crystal  symmetry  system  theory  remark  result
WZn2O4  No. 15  O vacancy  HSE06  -  transition level above valence band (+2/+1) 0.32 eV; transition level below conduction band (+2/+1) 1.55 eV; transition level above valence band (+1/0) 0.97 eV; transition level below conduction band (+1/0) 0.90 eV; transition level above valence band (0/-1) 1.17 eV; transition level below conduction band (0/-1) 0.70 eV
TaCuRb2Se4  No. 70  Co atom occupying a Ta lattice site  r2SCAN+rVV10 with HSE06 band edges  further charges may be stable  transition level above valence band (+1/0) 0.22 eV; transition level below conduction band (+1/0) 2.69 eV; transition level above valence band (0/-1) 1.31 eV; transition level below conduction band (0/-1) 1.60 eV; transition level above valence band (-1/-2) 2.31 eV; transition level below conduction band (-1/-2) 0.60 eV
Mg3CdTe4  P-4m2  Te vacancy, site 2g at 0 0.5 0.63  r2SCAN+rVV10 with HSE06 band edges  -  transition level above valence band (+2/0) 1.11 eV; transition level below conduction band (+2/0) 1.66 eV; transition level above valence band (0/-1) 2.48 eV; transition level below conduction band (0/-1) 0.30 eV; transition level above valence band (-1/-2) 2.75 eV; transition level below conduction band (-1/-2) 0.02 eV
Bi4Mg5Ba  No. 164  Bi vacancy, Wyckoff position 2d (1/3, 2/3, 0.4)  DD-RSH-CAM  -  transition level above valence band (+1/0) 0.56 eV; transition level below conduction band (+1/0) 0.00 eV
ScY3O6  No. 206  O self-interstitial  HSE06  further charges may be stable  transition level above valence band (0/-2) 2.06 eV; transition level below conduction band (0/-2) 3.31 eV
K2AuP  Cmcm  interstitial Au  r2SCAN+rVV10 with HSE06 band edges  further charges may be stable  transition level above valence band (+1/-1) 1.38 eV; transition level below conduction band (+1/-1) 0.11 eV
Ga3Os  No. 136  C atom occupying a Ga lattice site, Wyckoff position 4c at (0, 0.5, 0)  DD-RSH-CAM  -  transition level above valence band (+1/0) 0.93 eV; transition level below conduction band (+1/0) 0.01 eV
La2ScAlO6  P21/c  Mg on Al's site  HSE06  -  transition level above valence band (+1/-1) 0.49 eV; transition level below conduction band (+1/-1) 5.42 eV
AcCl3  No. 176  Cl self-interstitial  HSE06  -  transition level above valence band (+1/0) 1.94 eV; transition level below conduction band (+1/0) 4.43 eV; transition level above valence band (0/-1) 3.02 eV; transition level below conduction band (0/-1) 3.35 eV
Cd2SeS  No. 156  Se vacancy  HSE06  further charges may be stable  transition level above valence band (+2/0) 0.99 eV; transition level below conduction band (+2/0) 0.74 eV
SnHgAg2Te3S  No. 8  F atom occupying a Te lattice site, Wyckoff site 2a, x = 0.64, y = 0, z = 0.19  DD-RSH-CAM  -  transition level above valence band (+1/0) 0.64 eV; transition level below conduction band (+1/0) 0.00 eV
bixbyite Y2O3  -  Na atom occupying an Y lattice site, Wyckoff site 8a, x = 0, y = 0, z = 0  DD-RSH-CAM  -  transition level above valence band (-1/-2) 2.49 eV; transition level below conduction band (-1/-2) 4.57 eV
Zn2SnSiAs4  I-4  C on As's site  r2SCAN with HSE06 band edges  -  transition level above valence band (0/-1) 0.02 eV; transition level below conduction band (0/-1) 1.34 eV
In2GeSe  No. 122  H interstitial  r2SCAN+rVV10 with HSE06 band edges  -  transition level above valence band (+1/0) 0.48 eV; transition level below conduction band (+1/0) 0.00 eV
BeSiP2  I-42d  As on Si's site  DD-RSH-CAM  -  transition level above valence band (+1/0) 1.62 eV; transition level below conduction band (+1/0) 0.32 eV
Ta3LaO9  No. 62  Ta self-interstitial  r2SCAN with HSE06 band edges  further charges may be stable  transition level above valence band (+5/+3) 2.82 eV; transition level below conduction band (+5/+3) 1.48 eV